First-principles data

Formula & Symmetry & Case & Functional & Result \\
\hline
(001)-oriented CaO4Y2 surface & Pnma & O-terminated, with O and Ca beneath & DFT-r2SCAN & outward relaxation of surface O atoms relative to the slab center -0.15 Å \\
(001)-oriented Mo3Si4U2 surface & P2_1/c & terminated by half a plane of Mo, with U beneath & DFT-r2SCAN & outward relaxation of surface Mo atoms relative to the slab center -0.45 Å \\
(10-10)-oriented CCrTi surface & P-62m & Ti-terminated, with C beneath & DFT-r2SCAN & outward relaxation of surface Ti atoms relative to the slab center -0.14 Å \\
(0001)-oriented C2HfTi2 surface & R-3m & Ti-terminated, with C beneath & DFT-r2SCAN & outward relaxation of surface Ti atoms relative to the slab center -0.05 Å \\
H5As3O10 & P-1 & (01-1) surface, ending in half a plane of H over H and O & r2SCAN+rVV10 & outward relaxation of surface H atoms relative to the slab center -1.04 Å \\
(130)-oriented CaFe4O6 surface & Cmcm & terminated by half a plane of CaO, with O beneath & r2SCAN+U & outward relaxation of surface O atoms relative to the slab center 0.01 Å; outward relaxation of surface Ca atoms relative to the slab center -0.07 Å \\
(100)-oriented CN2O3Ti6 surface & C2/m & Ti-terminated, with TiON beneath & DFT-r2SCAN & outward relaxation of surface Ti atoms relative to the slab center -0.22 Å \\
(10-10)-oriented Sb3Sn3Y10 surface & P-62m & SnSb-terminated, with 2 Y beneath & DFT-r2SCAN & outward relaxation of surface Sb atoms relative to the slab center 0.02 Å; outward relaxation of surface Sn atoms relative to the slab center 0.04 Å \\
(010)-oriented K2O8S2 surface & P-1 & O-terminated, with K beneath & DFT-r2SCAN & outward relaxation of surface O atoms relative to the slab center -0.07 Å \\
Pt2PdSn & P4/mmm & (100) surface, ending in half a plane of PtPd over PtSn & DFT-r2SCAN & outward relaxation of surface Pt atoms relative to the slab center -0.30 Å; outward relaxation of surface Pd atoms relative to the slab center -0.23 Å \\
Ba2RhO4 & I4/mmm & (101) surface, ending in half a plane of O over Ba & DFT-r2SCAN & outward relaxation of surface O atoms relative to the slab center 0.01 Å \\
(110)-oriented Cl4Zr surface & P2/c & Cl-terminated, with Cl beneath & r2SCAN+rVV10 & outward relaxation of surface Cl atoms relative to the slab center 0.02 Å \\